DFT results

Ga₄TeSeS₂ in P3m1, 2 + 2 superlattice | r2SCAN+D3(BJ) | ΔE_f -0.6 eV atom⁻¹
C15 NbCr₂ | PBEsol | ΔE_f 0.0 eV atom⁻¹; vs observed: formation enthalpy = -5 kcal/mol, or -0.0723 eV/atom (298 K)
LaBrClI in P-1, 2 + 2 superlattice | HSE06 | harmonic average of the effective mass of holes over crystal directions 1.355 mₑ
Pd₃CuAgSb in Pmma, 2 + 2 superlattice | PET-MAD-S 1.6 (machine-learned potential) | ΔE_f -0.2 eV atom⁻¹
Eu2HFCl2 in P21/m, 2 + 2 superlattice | SevenNet-0 (machine-learned potential) | bulk modulus B_0 44 GPa
Ti2ON in P-62m, 1 + 1 superlattice | SevenNet-l3i5 (machine-learned potential) | c44 90.00 GPa | ν_VRH 0.281 | longitudinal wave velocity of the polycrystalline aggregate 7.714 km/s | isotropic aggregate V_S 4.255 km/s | Debye temperature from elastic wave velocities 640.2 K
ordered TiTa₀.₅Nb₀.₅ in P2₁/m, 2 + 2 superlattice | MACE-MPA-0 (machine-learned potential) (remark: doubtful: it relaxed to a cell whose proportions differ from the given one's by over 8%) | bulk modulus B_0 133 GPa
NbMoN2 in P63/mmc | r2SCAN | V/N 10 Å³ per atom
CsAuSe₂ in P4/mbm | MS1 (remark: doubtful: it includes the strain energy of another functional's geometry) | ΔE_f -0.7 eV atom⁻¹
GeSeS in Pc, 1 + 1 superlattice | r2SCAN+D3(BJ) | ΔE_f -0.4 eV atom⁻¹
TaNb₂Mo₃ in Cmmm | PBEsol | ΔE_f -0.1 eV atom⁻¹
CaPd₂SnSi in I4mm | MACE-MPA-0 (machine-learned potential) | ΔE_f -0.7 eV atom⁻¹
ordered ZrIn₀.₅Ga₀.₅ in Cmmm | OFR2 | density of states N(E) averaged over approximately E_F ± 0.4 eV 0.632 states/eV per atom
TiRhCu₂Ni₂ in Imm2, 1 + 1 superlattice | WC | calculated band-gap energy 0.0 eV
Zr₈Cu₂AsP in P4/m, 2 + 2 superlattice | MS-B86bl | density of states N(E) averaged over approximately E_F ± 0.4 eV 0.887 states/eV per atom
chalcopyrite ZnSnAs2 in I-42d | MACE-MPA-0 (machine-learned potential) | ΔE_f -0.2 eV atom⁻¹; vs observed: formation enthalpy = -0.152 eV/atom
Sc₂InAlN₄ in Pm | PET-OMAD-S+D3(BJ) (machine-learned potential) | VRH shear modulus G 43.66 GPa | aggregate Young's modulus Y (VRH) 118.8 GPa | ν_VRH 0.361 | longitudinal wave velocity of the polycrystalline aggregate 6.625 km/s | isotropic aggregate V_S 3.092 km/s | Debye temperature from elastic wave velocities 439.9 K
MnCdSe₂ in P-3m1, 3 + 3 superlattice | PBEsol (remark: not the ground state) | V/N 20 Å³ per atom
LiMgPdSn-type MnFeCoGa, 1 + 1 superlattice | LAK | R at 589 nm 42.96 % | refractive index at 589 nm 2.385 | extinction coefficient at 589 nm 2.295 | refractive index at 193 nm 1.521 | extinction coefficient at 193 nm 1.766
MnS₂ in P6₃/mmc | HSE06+D3(BJ) | maximum atom-resolved spin moment 3.308 Bohr magnetons; vs observed: MnS2 (pyrite, Pa-3): ordered moment = 5 μB (for Mn)
KO in Cmce | r2SCAN | ΔE_f -1.2 eV atom⁻¹; vs observed: formation enthalpy = -494.1 kJ/mol for K2O2 (298.15 K)
Y₂SeSF₂ in P2/c, 2 + 2 superlattice | HSE06 | ΔE_f -3.1 eV atom⁻¹
cubic CdSe in F-43m | r2SCANh | calculated band-gap energy 1.6 eV; vs observed: band gap = 1.7 eV (zincblende, 300 K)
CrIr3 in Pm-3m | r2SCAN+SOC | density of states N(E) averaged over approximately E_F ± 0.4 eV 0.699 states/eV per atom | maximum atom-resolved spin moment 2.408 Bohr magnetons | largest magnitude of the atomic orbital moment μ_L 0.084 Bohr magnetons
Ba2LiCuAs2 in C2/m, 1 + 1 superlattice | PBEsol | V/N 30 Å³ per atom
RbAlAs in C2/m | r2SCAN | calculated band-gap energy 0.7 eV
ordered Sr₀.₅Ca₀.₅O in R-3m, 2 + 2 superlattice | r2SCAN | average electron effective mass 0.55 mₑ
Hf₂CoIrNi₂Si₆ in R3m, 2 + 2 superlattice | PBEsol | density of states N(E) averaged over approximately E_F ± 0.4 eV 0.346 states/eV per atom
ScTiCuAl3 in P3m1, 1 + 1 superlattice | HSE06 | calculated band-gap energy 0.0 eV
ordered PtIn₁.₅Ga₀.₅ in Pn-3m | PBEsol (remark: doubtful) | density of states N(E) averaged over approximately E_F ± 0.4 eV 0.352 states/eV per atom
rock-salt ZrC in Fm-3m | r2SCAN+rVV10 | density of states N(E) averaged over approximately E_F ± 0.4 eV 0.142 states/eV per atom
ZrSnS₂Te₂ in Cm | rVV10 | V/N 29 Å³ per atom